Task: estimate the optB88-vdW//rev-vdW-DF2 result for the reaction AlH2Cl* → AlH2* + Cl* on Al-terminated γ-TiAl(110) (remark: this method puts whole depositions too far uphill; a bond is so stretched that an adsorbate may be little more than its pieces).
Answer: reaction energy with each species adsorbed separately 0.45 eV

Task: estimate the binary-encounter-Bethe (BEB) theory on Hartree-Fock orbitals with an ωB97M-V threshold result for gaseous SnCl4(OH2) (name: aquatetrachlorotin) (remark: not checked against measurements).
Answer: k_ion (Maxwellian electrons, k_BT = 2 eV) 2.4e-16 m³/s, k_ion (Maxwellian electrons, k_BT = 3 eV) 2.6e-15 m³/s, k_ion (Maxwellian electrons, k_BT = 5 eV) 2e-14 m³/s and k_ion (Maxwellian electrons, k_BT = 10 eV) 1.1e-13 m³/s

Q: What does rev-vdW-DF2 give for the SiH2Cl2 adsorbate on the silicon-terminated (111) face of CoSi2 already covered by 16.1 additional silicon atoms per square nanometer (supercell area of 1.12 nm²)?
A: The d(Cl–Si) in the adsorbate is 2.06 Å and the maximum Si-H bond length within the adsorbate is 1.49 Å.

Task: estimate the r2SCAN ΔSCF result for a vacancy–O defect pair (Va_In–O_P) in zinc-blende InP (charge -2, atom: O with 3 In at 2.17 Å, part of the defect) (remark: such values missed their lab check; one k-point can split like atoms by about 0.3 eV).
Answer: O 1s core-level binding energy shift relative to substitutional O on the P site in charge state +1 -1.22 eV, initial-state O 1s binding-energy shift with respect to the O_P defect with charge +1 -1.59 eV and core-hole screening contribution to the O 1s binding-energy shift with respect to substitutional O_P with charge +1 0.37 eV

Task: estimate the r2SCAN+rVV10 result for O-deficient, Sr-doped monoclinic Hf0.5Zr0.5O2 (P21/c), 6.25% of cation sites holding Sr and 3.12% of O sites empty for charge neutrality (fully relaxed, single Hf15Zr15Sr2O62 SQS).
Answer: mass per unit volume 7.720 g cm⁻³ and effective frequency of the polar phonons 336 cm⁻¹

Q: What does r2SCAN+rVV10 give for the etch step (*O)2(*S)SiF + HF(g) + HF(g) → (*O)(*S)SiF2 + *OH + HF(g) (HF breaking the Si-O back bond, with a second HF as the proton's relay; S in place of one of the site's O neighbours) on α-cristobalite SiO2(101) with 4.9 single Si-OH groups per nm² (1.63 nm² supercell)?
A: The Si-F separation at the saddle point (bond formed in the reaction) is 1.99 Å, the F-H separation at the saddle point (bond formed in the reaction) is 1.16 Å, the O-H separation at the saddle point (bond formed in the reaction) is 1.09 Å, the F-H interatomic distance at the saddle point, shorter of two bonds the reaction breaks is 1.11 Å, the F-H interatomic distance at the saddle point, longer of two bonds the reaction breaks is 1.31 Å and the Si-O separation at the saddle point (bond broken in the reaction) is 1.73 Å.

Q: What does r²SCAN give for the 12 O atoms (those within 4 Å of the defect) at an O vacancy (charge 0; the missing O was bonded to 3 In; nearest metals In at 1.7 Å, In at 1.8 Å, In at 2.2 Å, In at 3.2 Å and Ga at 3.6 Å) in amorphous In-Ga-Zn oxide (In:Ga:Zn = 3:1:1) (remark: not checked against measurements; a learned potential made the glass)?
A: The mean initial-state ΔE_B(O 1s) relative to the same atoms with no defect is 0.09 eV.

Q: What does RPBE ΔSCF on r2SCAN+rVV10 geometries give for a C atom (bonded to 3 H and N; one of 2 alike) of intact adsorbed HNMe2 on clean (001)-oriented C54 TiSi2 surface (surface coverage 0.64 nm⁻²) (remark: its lab check passed, but had no case like this; the thin slab distorts; the surface is metastable, as it has a lower form)?
A: The C 1s core-level binding energy (CLBE, Fermi-level reference, aligned to one measured peak) is 286.41 eV.

Q: What does LC-ωPBE + transition-state theory with a kT/h prefactor give for Si_3≡Si• near SiO2 on Si0.75Ge0.25(001) strained to the Si lattice (0.8 Å into the Si0.75Ge0.25 from interface 2, total charge 0, reaction: Si• + H2 → Si-H + H) (remark: one path at one site in one model; the released atom ends up bonded, not free; an end point may not be fully relaxed; the same calculation in HSE06 missed its lab check)?
A: The log10(k_forward [s⁻¹]), ZPE included, at 125 °C is -0.2 and the log10(k_forward [s⁻¹]), ZPE included, at 400 °C is 5.4.

Q: What does scalar-relativistic r2SCAN give for an isolated pair of neutral Cs and Lu atoms (lowest electronic state found)?
A: The E(next) − E(lowest) for the electron configurations found at R = 0.45 Å is 0.86 eV, the E(next) − E(lowest) for the electron configurations found at R = 0.5 Å is 0.14 eV, the E(next) − E(lowest) for the electron configurations found at R = 0.6 Å is 0.66 eV, the E(next) − E(lowest) for the electron configurations found at R = 0.9 Å is 0.96 eV, the E(next) − E(lowest) for the electron configurations found at R = 1.2 Å is 0.48 eV and the E(next) − E(lowest) for the electron configurations found at R = 1.3 Å is 0.19 eV.

Q: What does r2SCAN-D4//ωB97X-D3(BJ) give for the gas-phase dissociative electron attachment e⁻ + Te(NMe2)2 → Te(NMe2)⁻ + NMe2 (remark: not checked against measurements)?
A: The thermochemical threshold E_th(0 K) is -0.05 eV.

Task: estimate the r2SCAN+rVV10 result for the reaction Si-CH3 + HF → Si-F + CH4 of one molecule with one Si-CH3 bond in amorphous carbon-doped silicon oxide (SiCOH) with a methyl/Si molar ratio of two thirds (represented by Si27C18O45H54) (at one 1.84 Å bond picked for a low product, with the attacked Si bonded to 3 O and 1 C, and the leaving C to 3 H and 1 Si at angles of 107°, 112° and 113° to the bond, before the molecule comes) (remark: the glass is a bond-switching model).
Answer: q_Bader(attacked Si) 3.15 e and net Bader charge on the departing C -0.76 e

Task: estimate the r²SCAN result for a Ga atom (bonded to 4 O; 3.25 Å from the defect) at interstitial H (charge -1; as H on metal; nearest metals Ga at 1.6 Å, Zn at 1.8 Å, Ga at 2.9 Å, In at 3.0 Å and Ga at 3.2 Å) in a-InGaZnO4 (remark: such values missed their lab check; a learned potential made the glass; usually not the lowest form at this charge).
Answer: C_Q(⁷¹Ga) 14.7 MHz and quadrupole asymmetry parameter η 0.71

Task: estimate the r²SCAN result for a suspended (100)-oriented film, 0.48 nm in thickness, of cubic W (space group Im-3m) (number of atomic layers: 3, T: 300 K, transport axis: [011]) (remark: not checked against measurements; magnetic here, unlike the bulk, perhaps spuriously; functionals differ widely on its moments).
Answer: conductance per unit width in the ballistic limit 7.89 G₀/nm, Sharvin conductance per unit cross section G_Sh/A 1.28 ×10¹⁵ S/m², ballistic G/A as a fraction of the bulk value 1.62, σ/σ_bulk in the constant relaxation time approximation with τ = τ_bulk 1.11 and ratio of majority-spin to total ballistic conductance 69 %

Task: estimate the r2SCAN+rVV10 result for the etch step (*N)SiF3 + HF(g) + HF(g) → *NH + HF(g) + SiF4(g) (HF breaking the last Si-N back bond, with a second HF as the proton's relay; once the site has reacted with 2 HF; the site also has a dative bond to *NH2) on amorphous Si3N4 slab bearing 4.3 NH2 and 4.3 NH per square nanometer of surface (target Si starting with three Si–F bonds (1.61, 1.61, 1.63 Å) and two Si–N bonds (1.73, 2.15 Å), 1.73 Å bond severed, in-plane cell area 1.16 nm²) (remark: its edge-sharing tetrahedra may be unusually reactive; one patch of a glass that a learned potential made; one site of one small amorphous model; the surface is metastable, as it has a lower form).
Answer: highest occupied orbital energy ε_HOMO of the slab relative to E_vac (post-step, any volatile product removed) -4.64 eV, position of the slab's lowest empty electronic level after the step and loss of any gaseous product (vacuum level set to zero) -0.78 eV and change in perpendicular dipole moment per cell from the starting surface to the end of the step (positive towards the vacuum, any evolved gas removed) 0.18 e Å

Q: What does HSE06 give for a Cr dopant on a Hf site in monoclinic ZrHfO4 (space group P21) (alloy with ordered site occupancies) (remark: this charge state isn't settled)?
A: The d_min(Cr–O), q = -3 is 2.04 Å and the Δr(Cr) from the lattice site, q = -3 is 0.20 Å.

Task: estimate the PBEsol result for one adsorbed Al atom on an Cu(100) substrate (adsorbed without reacting with the surface) (remark: the same calculation in r2SCAN+rVV10 missed its lab check).
Answer: binding energy relative to the free atom (positive = bound) 3.85 eV

Task: estimate the scalar-relativistic MP2 result for a two-atom system of uncharged Br and Os in free space (lowest-energy electronic solution found, head-on encounter, energy as E_CM) (remark: not checked against measurements).
Answer: minimum approach distance at an energy of 300 eV 0.927 Å, minimum approach distance at an energy of 1000 eV 0.685 Å and minimum approach distance at an energy of 3000 eV 0.506 Å

Q: What does HSE06 on r2SCAN geometries give for an O atom (of a hydroxyl; neighbours Zn at 1.89 Å (which has 4 O), Zn at 2.04 Å (5 O), In at 2.30 Å (6 O); H at 0.970 Å; 0.97 Å from the defect) at interstitial H (charge +1; as a hydroxyl; nearest metals Zn at 2.3 Å, Zn at 2.4 Å, Ga at 2.5 Å, In at 2.9 Å and In at 2.9 Å) in amorphous phase of In-Ga-Zn-O with 2:1:3 cation stoichiometry (remark: such values missed their lab check; a learned potential made the glass)?
A: The ¹⁷O quadrupole coupling constant (C_Q) is -6.25 MHz and the quadrupole asymmetry parameter η is 0.40.

Task: estimate the HSE06 result for polar orthorhombic (Pca21) Hf0.5Zr0.5O2 with La on 18.8% of the cation sites and compensating vacancies on 4.69% of the O sites (stress-free, one quasi-random Hf13Zr13La6O61 cell, single domain, axis 1 the long one and 3 along the polarization as counted from fluorite) (remark: not checked against measurements; the polar phase is strongly distorted).
Answer: C44 73 GPa, C55 60 GPa and C66 76 GPa

Task: estimate the rev-vdW-DF2 result for Ti-for-Mo substitution in a freestanding 2H-phase MoSe2 monolayer (remark: a lower bound, as the guest's own compounds aren't counted; not checked against measurements).
Answer: defect formation energy in the neutral charge state, Mo-rich limit, hcp Ti reference -0.23 eV and defect formation energy in the neutral charge state, Se-rich limit, hcp Ti reference -2.08 eV

Task: estimate the scalar-relativistic CCSD(T) result for a two-atom system of uncharged As and Hg in free space (lowest electronic state found, relative to the separated-atom limit) (remark: not checked against measurements).
Answer: interaction energy ΔE_int at 1.1 Å 140.3 eV, interaction energy ΔE_int at 1.2 Å 89.02 eV, interaction energy ΔE_int at 1.3 Å 57.10 eV, interaction energy ΔE_int at 1.4 Å 36.92 eV, interaction energy ΔE_int at 1.5 Å 23.98 eV and interaction energy ΔE_int at 1.6 Å 15.58 eV

Task: estimate the RPBE//rev-vdW-DF2 result for HN(CH3)2* dissociation to N(CH3)2* + H* on the Al3Sc(111) surface exposing both Al and Sc (remark: not checked against measurements).
Answer: reaction energy with each species adsorbed separately 0.19 eV

Task: estimate the r2SCAN with HSE06 band edges result for Sc on Zr's site in monoclinic ZrO2 (space group P21/c) (with the pure elements as reservoirs) (remark: not checked against measurements).
Answer: ΔH_f (E_F = E_VBM + E_g/2) 0.96 eV and equilibrium charge state for a mid-gap Fermi level -1 e